DFT results

At the scalar-relativistic ωB97M-V level, the As–Ir pair (neutral atoms, isolated) (state: lowest found, energy reference: free atoms) (remark: not checked against measurements) shows a pair potential V(r) at r = 0.35 Å of 8718.5 eV, a pair potential V(r) at r = 0.4 Å of 5963.6 eV, a pair potential V(r) at r = 0.45 Å of 4208.1 eV, a pair potential V(r) at r = 0.5 Å of 3014.1 eV, a pair potential V(r) at r = 0.6 Å of 1574.3 eV and a pair potential V(r) at r = 0.7 Å of 875.3 eV.

According to LAK on r2SCAN geometries, an In atom (bonded to 5 O; 2.65 Å from the defect) at interstitial H (charge +1; as a hydroxyl; nearest metals In at 2.4 Å, In at 2.6 Å, Zn at 2.8 Å, Zn at 2.8 Å and Ga at 2.8 Å) in amorphous InGaZnO4 (cooled at 270 K/ps) (remark: such values missed their lab check, which had only other elements; a learned potential made the glass; the sign means little, as η is near 1) has a ¹¹⁵In quadrupole coupling C_Q (eQV_zz/h) of -250 MHz.

At the LAK on r2SCAN geometries level, an In atom (bonded to 5 O; 3.94 Å from the defect) at interstitial H (charge +1; as a hydroxyl; nearest metals In at 2.4 Å, In at 2.5 Å, In at 2.6 Å, In at 2.8 Å and In at 3.3 Å) in amorphous In-Zn oxide (In:Zn = 5:1) (remark: such values missed their lab check, which had only other elements; a learned potential made the glass) shows a ¹¹⁵In quadrupole coupling C_Q (eQV_zz/h) of 83 MHz.

At the rev-vdW-DF2 level, the surface reaction Al(CH$_3$)F$_2$_ads → Al(CH$_3$)F_ads + F_ads on NiAl(110), Al/Ni termination shows a length of the breaking Al-F bond in the transition state of 2.46 angstrom, an imaginary frequency of the transition state (magnitude, rigid slab) of 79 cm^-1, a transition-state net Bader charge of the adsorbate of -0.53 e and a ZPE(TS) − ZPE(reactant state) of -0.03 eV.